ordered Cs1.5K0.5AgP (Pm) was studied in SOGGA11 (remark: doubtful: it includes the strain energy of another functional's geometry), where its ΔE_f equals -0.03 eV/atom. Within r2SCAN meta-GGA, ZnBeMgSe3 (P3m1) is found to have a lowest zone-center optical phonon frequency (negative if imaginary) of 48.62 cm-1. Within MACE-MPA-0 (machine-learned potential), PdMoTi2 (P4/mmm) is found to have a Hill shear modulus of 52.92 GPa, an E_Hill of 142.5 GPa, a single-crystal elastic constant C11 of 249.2 GPa, a single-crystal elastic constant C12 of 110.6 GPa, a single-crystal elastic constant C13 of 106.5 GPa and a single-crystal elastic constant C33 of 243.8 GPa. Within r2SCANh, In2RbKAs2O (Cm) is found to have an average volume per atom of 26.7 Å3/atom.